First-principles data

Within r2SCAN meta-GGA, the (10$\bar{1}$0) face of hexagonal ZnGa$_{6}$ON$_{6}$ (space group P6$_{3}$) is found to have a specific surface energy of 1.63 J/m².
The (100) surface of Ba8SnO6 (space group I4/mmm) was studied in r2SCAN meta-GGA, where its specific surface energy equals 0.40 J/m².